Computed values

compound & space group & system & method & average nearest-neighbor distance [angstrom] & shortest Ta–neighbor distance in the first coordination shell [angstrom] & longest Ta bond length in the first coordination shell [angstrom] \\
\hline
TaNb$_5$N$_6$ & Imm2 & ε = -3% along [001], all other strain components zero & r2SCAN & 2.195 & 2.185 & 2.211 \\